Simulation summary

According to RPBE//r2SCAN+rVV10, the reaction O-Ru(EtCp)* + O3 → O-Ru(EtCpO3)* (oxidant's insertion; following O-H* + Ru(EtCp)(dmpd) → O-Ru(EtCp)* + Hdmpd; the grafted Ru is bonded to one O and one OH of the surface; dmpd = 2,4-dimethylpentadienyl) on α-cristobalite SiO2(101) with 4.9 single silanols per nm² (1.63 nm² cell) (remark: not checked against measurements; a spin crossing wasn't calculated; its electronic state is in doubt; one determinant describes ozone poorly; the surface has already gained unpaired spins) has a transition-state energy relative to the adsorbed state of 0.93 eV and an overall kinetic barrier (largest cumulative energy climb between any state and a later one) of 0.98 eV.